Computed values

As2 Mg1 Na1 Rb1 Zn1 in No. 25 was studied in r²SCAN, where its E_mix (ref. RbNaMg₂As₂ and RbNaZn₂As₂, both P4mm) equals -8.222 meV per atom.